Calculated properties

Compound  Space group  Theory  Interband contribution to ε_2 at 3 eV  Interband contribution to ε_2 at 5 eV
ScMgAuAl  No. 216  r²SCAN  18  6.5
Sm9Ga4  I4/m  r²SCAN  14  5.4